DFT results

tetragonal K2ZnGeTe4(110) (I-42m)
functional: DFT-r2SCAN
remark: may be polar
surface energy γ: 0.61 J m⁻²

Zn2Sn2SbP3 (P2221), (010) surface
functional: DFT-r2SCAN
surface energy γ: 0.59 J m⁻²

Nb2O2(Se2O5)(SeO3)2 (Pc), (100) surface
functional: r2SCAN+rVV10
remark: may be polar
surface energy γ: 1.15 J m⁻²

rhombohedral indium tin telluride InSnTe2(10-11) (R-3m)
functional: r2SCAN+rVV10
surface energy γ: 0.39 J m⁻²